First-principles data

## Co2NiAl [I4/mmm, No. 139]
GGA-PBEsol results
total magnetic moment per atom: 0.7 μB/atom